First-principles data

At the r²SCAN level, Co1 Ti1 Zr1 (013) in No. 62 (non-spin-polarized) shows a WF of 3.76 eV.
At the GGA-PBEsol level, La1 Mg2 P2 (10-11) in No. 164 shows a WF of 2.55 eV.
At the GGA-PBEsol level, Hf1 N1 Ti4 (21-1) in No. 15 shows a WF of 3.53 eV.
According to r²SCAN, Li4 Sn3 (015) in No. 71 has a WF of 3.71 eV.
At the r²SCAN level, Co1 Nb4 Si1 (101) in No. 124 (non-spin-polarized) shows a WF of 4.09 eV.
At the r²SCAN level, the (310) surface of Ti4TaOs in C2/m shows a WF of 4.49 eV.
At the r²SCAN level, Cu8 Rh1 (100) in No. 139 shows a WF of 4.56 eV.
At the r²SCAN+rVV10 level, Cu2 In1 S3 (010) in No. 9 shows a WF of 5.70 eV.
At the r²SCAN+rVV10 level, Al3 Nd2 Ru1 (10-10) in No. 194 shows a WF of 2.98 eV.
At the r²SCAN+rVV10 level, the (210) surface of HfTe4 in P4/mcc shows a WF of 4.62 eV.
According to r²SCAN, Ge1 Ta2 (111) in No. 140 has a WF of 4.11 eV.
According to r²SCAN, Ac1 Hg2 O1 (103) in No. 129 has a WF of 3.17 eV.
At the GGA-PBEsol level, Hf2 Mn3 Ta1 (11-20) in No. 164 (non-spin-polarized) shows a WF of 4.47 eV.
At the r²SCAN+rVV10 level, Mo1 Te4 Ti4 (130) in No. 87 shows a WF of 3.81 eV.
At the r²SCAN level, α-Hf (10-11) shows a WF of 3.94 eV. In the lab, Hf (P63/mmc) shows a work function of 3.9 eV (commercially pure, 0.2-3% Zr).
According to r²SCAN, CrSi2-type TaGe2 (11-21) has a WF of 4.37 eV.
According to r²SCAN, the (110) surface of HfVSi in P4/nmm has a WF of 3.97 eV.
At the r²SCAN level, B2 Cr5 P1 (001) in No. 140 shows a WF of 4.64 eV.
According to r²SCAN, As5 Y6 (10-1) in No. 12 has a WF of 3.37 eV.
According to r²SCAN, the (021) surface of Cu2Al in Cmcm has a WF of 4.67 eV.
According to r²SCAN+rVV10, K1 Sn4 Te5 (201) in No. 12 has a WF of 4.32 eV.
At the r²SCAN level, Cu1 Rh2 (01-11) in No. 164 shows a WF of 5.03 eV.
According to r²SCAN, Cr1 Mn3 Se6 (0001) in No. 148 has a WF of 4.52 eV.
At the r²SCAN level, B1 Be1 Mo2 (010) in No. 38 shows a WF of 4.09 eV.
At the r²SCAN+rVV10 level, As1 Sb3 Te3 (0001) in No. 166 shows a WF of 4.31 eV.
According to r²SCAN, Mo1 Pd7 (112) in No. 139 has a WF of 4.78 eV.
According to r²SCAN, B2 Tc1 Ti1 (101) in No. 62 has a WF of 3.63 eV.
At the r²SCAN level, Cd2 Rh1 Th1 (130) in No. 63 shows a WF of 3.85 eV.
According to r²SCAN, Ca1 Ge2 Zn2 (103) in No. 139 has a WF of 4.03 eV.
According to r²SCAN, Al1 Hf2 N1 Zr1 (011) in No. 63 has a WF of 3.72 eV.
At the r²SCAN level, the (111) surface of YAu in Cmcm shows a WF of 3.38 eV.
At the r²SCAN level, the (120) surface of Ba2Zn3In5 in Ibam shows a WF of 3.51 eV.